DFT results

[evGW0@r²SCAN] triclinic C8H9NO (P-1, no. 2): calculated electronic band gap = 6.27 eV
[revTPSS] tetragonal Al3Co2Ni (I4/mmm, no. 139): calculated electronic band gap = 0.00 eV